Computed values

Crystal	Symmetry	Case	Theory	Result
orthorhombic Ba2SiO4	Pnma	at 3 GPa	r²SCAN+D3(BJ)	calculated band gap 5.52 eV
orthorhombic TiTaRe2	Pmmm, #47	-	DFT-PBEsol	maximum first-shell Ti–neighbour separation r_max 2.740 angstrom